Task: estimate the PBEsol result for ordered HfNi$_4$As$_{0.5}$P$_{1.5}$ (Amm2).
Answer: volume 12 Å³ per atom

Q: What does PBE give for In2CS (P3m1)?
A: The volume is 22 Å³ per atom.

Q: What does SevenNet-0 (machine-learned potential) give for Hf2GeSiO8 (C2/m)?
A: The volume is 11 Å³ per atom.

Q: What does PET-MAD-S 1.6+D3(BJ) (machine-learned potential) give for In1 Sb1 Se1 Te2 (R3m)?
A: The volume is 30 Å³ per atom.